Calculated properties

| Formula | Case | Theory | Remark | Bulk energy of the parent phase with respect to monoclinic P21/c bulk [meV per cation] |
|---|---|---|---|---|
| free-standing ZrO2 slab (parent phase: cubic Fm-3m, orientation: (111), cation layers: 5) | 2 F in place of one O, substitution density 2 per 45 Å² on each surface | LDA on r2SCAN+rVV10 geometries | not checked against measurements | 94.9 |